DFT results

ordered Cd₀.₂Hg₀.₈Te (No. 119), biaxial ε∥ = +0.75%, (100) plane by GGA-PBE -> atomic volume 37 Å^3/atom
Ga3PAs2 (P3m1) by MACE-MPA-0 (machine-learned potential) -> bulk modulus B0 71 GPa